a-SiO₂ (4.1 OH/nm²), tetrakis(dimethylamido)hafnium adsorbed on a full inhibitor layer of bis(dimethylamino)dimethylsilane (bound by SiMe2(NMe2)2 + H* → SiC4H12N* + C2H7N; 2.1 per nm²), 1.45 nm² cell / r2SCAN+rVV10 (remark: not checked against measurements; one patch of a glass that a learned potential made; the slab has a lower form) / energy of molecular adsorption, with negative values meaning bound -0.72 eV